Task: estimate the r²SCAN result for Ta₇V₆ [R3̄m].
Answer: real part of the dielectric function at 633 nm 2.2 and ε2 at 633 nm 33

Q: What does r²SCAN give for Ca₂Cu₂Zn₁₅ [R3̄m]?
A: The real part of the dielectric function at 633 nm is -12 and the ε2 at 633 nm is 19.

Q: What does r²SCAN give for BaCaAg₂In₂ [P3̄m1]?
A: The real part of the dielectric function at 633 nm is -6.3 and the ε2 at 633 nm is 13.

Task: estimate the r²SCAN result for VOs [Pm3̄m].
Answer: real part of the dielectric function at 633 nm 12 and ε2 at 633 nm 26

Q: What does r²SCAN give for Sc3Ni2RuGa3 [P-62m]?
A: The real part of the dielectric function at 633 nm is 5.1 and the ε2 at 633 nm is 15.

Task: estimate the r²SCAN result for NpRhIr2B2 [Cmmm].
Answer: real part of the dielectric function at 633 nm 3.8 and ε2 at 633 nm 25

Task: estimate the r²SCAN result for Zr2Be17 [R-3m].
Answer: real part of the dielectric function at 633 nm 0.66 and ε2 at 633 nm 19

Q: What does r²SCAN give for Sc₄GaSnC₂ [P6̄m2]?
A: The real part of the dielectric function at 633 nm is -0.70 and the ε2 at 633 nm is 16.